Simulation summary

## Sm3SiS6Cl [P2_1]
r²SCAN results
remark: 4f moments left out
magnetic moment: 0.00 μB per atom